Computed values

formula & symmetry & case & method & density of states within about 0.4 eV of the Fermi level [states/eV per atom] \\
\hline
Hf2Ni9As & P4/mmm & P substituting for As, 1 in 4 & SOGGA & 0.446 \\